Calculated properties

HSE06 predicts that Y on Al's site next to a vacancy of N in wurtzite AlN [P63mc] (charge 0, spin 1/2, about Cs symmetry, nucleus: Y with 4 N at 2.16 to 2.85 Å, part of the defect and with the most spin) (remark: hardly checked against measurements for such a metal; the orbital term is left out, and may be large; the isotropic part lacks core polarization) has a smallest-magnitude principal value of the ⁸⁹Y hyperfine tensor of -3.46 MHz, an intermediate-magnitude principal component of A(⁸⁹Y) of 4.03 MHz and an yttrium-89 principal hyperfine coupling of greatest magnitude of -19.3 MHz.
ωB97M-V//r2SCAN+rVV10 predicts that the reaction Cu* + Cl* + pyridine(g) → Cu vacancy + CuCl(py)(g) (py = pyridine) at a top Cu atom (originally bonded to 3 Cl) on CuCl (110) (surface unit cell of 1.60 nm²) (remark: not checked against measurements; the whole slab distorted, so it may not be the real surface) has an energy change of the overall reaction per etched atom of 0.86 eV.
RPBE on rescaled rev-vdW-DF2 geometries gives Ru in place of one Al atom in the top plane of the Al-terminated NiAl(100) surface (remark: the same calculation in rev-vdW-DF2 missed its lab check on pure metals) a segregation energy E_seg with respect to the same type of site at a depth of 5.7 Å (negative if this site is favoured) of -1.27 eV.
ωB97X-D3(BJ) predicts that gaseous MgCp2(OH2)⁻ (doublet, rearranged, anion of: aquabis(cyclopentadienyl)magnesium) (remark: more diffuse functions might bind the anion more) has a zero-point energy EZP of 5.176 eV.
PBEsol on HSE06 geometries gives the point defect P_O in bixbyite indium oxide [No. 206] (charge +2, spin 1/2, about C1 symmetry, nucleus: P with 1 O at 1.61 Å and 3 In at 2.36 to 2.74 Å, part of the defect and with the most spin) (remark: this charge is never the stable one) a Voronoi atomic spin population ρ of 0.529 electrons.
BEEF-vdW on rev-vdW-DF2 geometries gives an ordered monolayer of the alcohol C18H38O (R-OH → RO* + H*, R = octadecyl, H* on a surface anion) on bare rutile GeO2(110) (remark: this kind of calculation missed its lab check; sensitive to the slab's thickness; at one density or more, protons moved, so the layer isn't quite the equation's product) a SAM packing density with the lowest energy per adsorbate (2.8 vs 3.74 vs 4.2) of 2.80 molecules/nm².
HSE06 on r2SCAN+rVV10 geometries gives Ti-substituted 2H-MoSe2 (P63/mmc, 4.17% of Mo replaced, N_Ti = 6.7×10²⁰ cm⁻³) (neutral dopants periodically arranged in the layered bulk, cell fixed to the undoped r2SCAN+rVV10 one, spin-orbit interaction omitted) (remark: not checked against measurements; its carriers are neither clearly free nor bound) a theoretical bandgap from the top of the filled bands to the bottom of the empty bands in the doped cell, on the sampled k-mesh of 0.169 eV.
PW6B95-D3(BJ)//ωB97X-D3(BJ) predicts that the gas-phase reaction in which PH3 adds oxidatively to the acetylacetonato complex Rh(acac)(CO) to produce RhH(acac)(PH2)(CO) (acac: acetylacetonate) (remark: the same calculation in ωB97M-V missed its lab check on transition metals' reaction enthalpies; the bond is only partly broken in the product) has a ΔH_rxn at 298 K of -121.4 kJ mol⁻¹.
LAK on r2SCAN geometries predicts that an In atom (bonded to 6 O; 3.57 Å from the defect) at an O vacancy (charge 0; the missing O was bonded to 4 In; nearest metals In at 1.6 Å, In at 2.2 Å, In at 2.2 Å, In at 2.6 Å and In at 3.6 Å) in amorphous ternary oxide containing indium and gallium in a mole ratio of 2 to 1 (remark: such values missed their lab check, which had only other elements; a learned potential made the glass) has an indium-115 quadrupolar coupling C_Q of -147 MHz.
PBEsol on r2SCAN+rVV10 geometries gives B-doped rutile TiO2 with 1 B replacing Ti and 1 interstitial H per 16 formula units (lowest in energy of the arrangements tried, relaxed to σij = 0, P1 space group, indexed on the ideal rutile cell with a ≤ b) (remark: not checked against measurements; the rutile cell can't hold a distortion that may lower it) an avg. Ti Born effective charge (BEC, aa component) of 5.94 e, a mean Born effective charge Z*bb of Ti of 6.05 e, an average Born effective charge of Ti along the c axis of 7.22 e, an avg. B Born effective charge (BEC, aa component) of 3.18 e, a mean Born effective charge Z*bb of B of 1.50 e and an average Born effective charge of B along the c axis of 3.82 e.
HSE06 on r2SCAN+rVV10 geometries gives Ba/Ta co-substituted Pca2₁ ZrO2 (Ba on 3.12% of cation sites, Ta on 6.25% of cation sites) (fully relaxed, one Zr29Ta2BaO64 SQS, uniform switching through the tetragonal P4_2/nmc structure) a theoretical electronic band gap (at the transition state) of 5.25 eV.
HISS gives O on C's site next to a vacancy of C in 4H-SiC [P63mc] (on the hexagonal site of C and the quasi-cubic site of C, net spin 0 μB at charge +2 and 1 μB at charge +1) (remark: this method missed its lab check) an ε(+2/+1) − Ev of 1.59 eV and an Ec − ε(+2/+1) of 2.09 eV.
r2SCAN on HSE06 geometries predicts that the point defect Co_Zr in baddeleyite (zirconia) (charge 0, spin 5/2, about C1 symmetry, nucleus: O with 3 Zr at 2.13 to 2.30 Å and 1 Co at 2.15 Å, 2.15 Å from the atom with the most spin) (remark: in a test radical the isotropic part was over 25% off the all-electron value) has an isotropic part of the ¹⁷O hyperfine tensor of -9.61 MHz and an axial component of the ¹⁷O hyperfine tensor, (A∥ − A_iso)/2 of -2.62 MHz.
LDA predicts that wurtzite ZnO with Cd on 8.33% of the cation sites ((0001) film at +2% biaxial strain, one quasi-random Zn44Cd4O48 cell, uniform polarization reversal through the layered hexagonal structure) (remark: not checked against measurements) has a ferroelectric switching barrier of 162.5 meV per formula unit, an energy difference between the reversed and initial states at fixed dopant positions of 0.0 meV per formula unit and a Ps along c (ΔP/2) of 77.1 μC cm⁻².
binary-encounter-Bethe (BEB) theory on G0W0 levels//ωB97X-D3(BJ) predicts that gaseous InMe(OtBu) (name: (tert-butoxo)(methyl)indium) (remark: not checked against measurements) has an electron energy at which the ionization cross section peaks of 74 eV.
RPBE//r2SCAN+rVV10 gives the removal of one surface atom as TiF4(g) on initially bare anatase TiO2(001), after replacing 7.0 O per nm² by 2 F each (1.28 nm² cell) (remark: not checked against measurements; an upper bound; the starting surface has a lower form) a removal energy at the easiest site found, with any ligands taken from the surface of 0.96 eV.
harmonic transition-state theory on RPBE//rev-vdW-DF2 gives the reaction HfH(NH)Cl* → Hf(NH)Cl* + H* on Hf/N-terminated HfN(100) a log10(k1/s⁻¹), forward step, T = 200 °C of 4.2, a log10(k1/s⁻¹), forward step, T = 300 °C of 5.8, a log10(k1/s⁻¹), forward step, T = 400 °C of 6.9 and a 300 °C reverse rate constant per site at unit coverages, log10(k/s⁻¹) of 8.3.
ωB97M-V/C-PCM//B3LYP-D4 gives the aqueous reaction H2O2 + SiF(OH)2(GeH3) → H2O + SiF(OH)2(OGeH3) (undissociated molecules at 1 mol/L in pure water, no explicit solvent) (remark: checked against only a few measurements) a change in Gibbs energy on reaction at 25 °C of -469.5 kJ mol⁻¹.
a mean-field microkinetic model on rev-vdW-DF2 (worse than guessing on published processes) gives thermal ALD of MoSi2 on the Si-terminated (112) face of MoSi2 in its tetragonal structure (MoF6 pulse, then SiCl4 pulse, then H2 pulse) (doses: 10 Pa for 2 s then 100 Pa for 10 s then 100 Pa for 10 s, with 5 s purges) (remark: this model missed its lab check; saturation is unsure, as dense layers rebuild the surface; no growth of MoSi2; that may be false, as this functional puts deposition too far uphill) a net growth per cycle (GPC) of Mo at 200 °C of 0.00 atoms/nm², a net growth per cycle (GPC) of Si at 200 °C of -0.0050 atoms/nm² and a net growth per cycle (GPC) of Mo at 400 °C of 0.0092 atoms/nm².
r2SCAN with HSE06 band edges gives Fe on Si's site in diamond cubic Si [Fd-3m] (remark: less sure for a partly filled d or f shell; a lower state may be missing; this method missed its lab check) an ε(+1/0) − Ev of 0.30 eV and an Ec − ε(+1/0) of 0.84 eV. Experimentally, Si (Fd-3m) has a defect level above the valence band of 0.4 eV (for Fe, donor, heat-treatment centre attributed mostly to Fe) and a defect level below the conduction band of 0.75 eV (for Fe, donor, optical absorption or photoconductivity).
optB86b-vdW predicts that monolayer AlSe (GaSe type) on monolayer SnS2, antiparallel-stacked, AbC BaaB (stacking notation starts at the bottom, capitals mark anions, common in-plane lattice imposed on the layers) (remark: not checked against measurements) has a Δφ (electrostatic potential in vacuum, above minus below) of 90.0 mV, an interlayer shear mode of rigid layers of 16.1 cm-1 and a rigid-layer compressional mode frequency of 30.7 cm-1.
r²SCAN predicts that In segregated to the coincidence interface between Cu(001) and TiN(001) (on the most loosely packed Cu site, 0.83 nm²/solute, 13:9 matched surface cells, rotated 33.7°, TiN strained by 1.5%/1.5%) (remark: not checked against measurements; an idealized interface, with no sites tried inside the TiN) has a segregation energy relative to a substitutional site in bulk Cu (negative = favorable segregation) of -0.84 eV.
r2SCAN+rVV10 gives the reaction Si-CH3 + HBr → Si-Br + CH4 of one molecule with one Si-CH3 bond in low-k organosilicate glass (SiCOH) with a 1:3 CH3:Si ratio (Si30C10O55H30 supercell) (before the molecule arrives at one representative 1.83 Å Si–C bond, attacked Si coordinated by 3 O and 1 C, leaving C by 3 H and 1 Si at 109°, 111° and 112° to that bond) (remark: the glass is a bond-switching model) a Bader atomic charge Q of the attacked silicon centre of 3.16 e and a leaving C Bader charge of -0.74 e.
HSE06 predicts that Hf on Ga's site next to Zn on Ga's site in β-Ga2O3 [C2/m] (charge +1, spin 1/2, on the Ga site with 4 O at a mean 1.84 Å and the Ga site with 6 O at a mean 2.00 Å, about C1 symmetry, nucleus: Ga with 6 O at 1.92 to 2.06 Å, 2.02 Å from the atom with the most spin) (remark: the isotropic part lacks core polarization) has a Fermi contact term for ⁶⁹Ga of -48.6 MHz and a ⁶⁹Ga anisotropic hyperfine parameter b (A∥ = a + 2b) of -0.15 MHz.